crystal & space group & system & method & result \\
\hline
cubic ordered In0.75Al0.25As & P-43m & Ag_{i}, ordered alloy & DFT-HSE06 & minimum Ag–As interatomic distance in charge state +1 2.65 Å \\
luzonite Ga0.75Al0.25As & - & Ag_{Ga}, ordered alloy & DFT-r2SCAN & minimum Ag–As interatomic distance in charge state -1 2.52 Å; distance of the Ag atom from the lattice site, charge -1 0.03 Å; minimum Ag–As interatomic distance in charge state -2 2.52 Å; distance of the Ag atom from the lattice site, charge -2 0.00 Å \\